First-principles data

GGA-PBEsol predicts that CaMg3Si2 (Pn-3m, No. 224) has a polycrystalline transverse sound velocity of 4.024 km s⁻¹ and an elastic Debye temperature θD of 463.4 K.

r2SCAN-L predicts that Cl2Cs2F4Pt (I4/mmm, No. 139) has a ΔHf of -2.00 eV per atom.

WC predicts that Rb2Mg2PSb (P4mm) has a calculated electronic band gap of 1.10 eV.

PET-OMat-S (machine-learned potential) gives InY3 (P4/mmm, No. 123) a ΔHf of -0.26 eV per atom.

WC gives ScRhNiGa (F-43m) a mean density of states in a window of roughly ±0.2 eV centred on EF of 0.748 states/eV per atom and a ⟨vF⟩ of 3.847 10⁵ m/s.

DFT-LDA predicts that CaO4Sr (C2, No. 5) (+3% biaxial strain in the (001) plane, other dimensions held) has a calculated direct band gap of 3.251 eV.

PET-OMat-S (machine-learned potential) gives Ba2O6RuSr (I4/m, No. 87) (remark: not the ground state) a frequency of the lowest Γ-point optical mode (negative values denote imaginary frequencies) of 26.57 1/cm.

PET-MAD-S 1.6 (machine-learned potential) gives SrTe (strontium monotelluride) (P6_3/mmc, No. 194) (-2.4% uniaxial strain along [11-20]) a volume per atom of 37.5 Å³ per atom.

r²SCAN gives CdNaP (P4/nmm, No. 129) an effective mass of electrons of 0.10 m0.

MACE-MPA-0 (machine-learned potential) predicts that Rh5InAl4 (P4/mmm) has a B0 of 181 GPa.

GGA-PBEsol predicts that AlMgSeTe3Tl (P1, No. 1) has an effective mass of electrons of 0.30 m0.

GGA-PBEsol gives delta-AuSn (P63/mmc) (+1% uniaxial strain along [1-100]) (remark: doubtful: the k-mesh, or the interpolation on it, may be too coarse; without LO-TO splitting) a maximum zone-center phonon frequency (no LO-TO splitting) of 164 1/cm.

PBEsol+DMFT gives MnO2Sr2Te2Zn (Cm, No. 8) a largest long-lived d-shell local moment in the paramagnetic state of 4.749 Bohr magnetons and a largest unscreened (instantaneous) d-shell local moment of 4.776 Bohr magnetons.

PET-OMat-S (machine-learned potential) gives MoSnTi2 (Cmcm, No. 63) a B0 of 134 GPa.

r²SCAN predicts that IrN2 (iridium dinitride) (Pnnm, No. 58) has a calculated electronic band gap of 0.00 eV.

PET-OMAD-S (machine-learned potential) predicts that NbTa (Cmmm, No. 65) has a volume per atom of 17.6 Å³ per atom.

HSE predicts that Al4TiSnO10 (Amm2) has a frequency of the lowest Γ-point optical mode (negative values denote imaginary frequencies) of 135.4 1/cm.

r²SCAN gives CoAsS (Pmn21) (+1.2% shear strain between [010] and [001]) a mean NN distance of 2.269 Å, a shortest S–neighbor distance in the first coordination shell of 2.237 Å and a distance from sulfur to the furthest atom in its first coordination sphere of 2.333 Å.

GGA-PBEsol predicts that Mg2GeO4 (Fd-3m) (+1% biaxial strain in the (001) plane) has a strain energy per atom of 1.807 meV/atom and a mean biaxial stress (tension positive) of 2.827 GPa.

DFT-LDA gives MgZr3 (I4/mmm) (-1.5% biaxial strain in the (001) plane) (remark: doubtful: the average over energy may be far from the value at the Fermi level itself, and can even change the other way) a mean density of states in a window of roughly ±0.2 eV centred on EF of 0.822 states/eV per atom.

HSE gives Si5Ge3 (P1) a volume per atom of 19.1 Å³ per atom.

WC predicts that AlCoIrNi (Pmmm, No. 47) has a magnetic moment per atom of 0.35 Bohr magnetons per atom.

GGA-PBEsol predicts that Ir3Rh (P4/mmm, No. 123) has a volume per atom of 13.9 Å³ per atom.

HSE gives BiNbO6Sr2 (C2/m, No. 12) (on the lattice of Ba2BiNbO6) a calculated electronic band gap of 3.16 eV.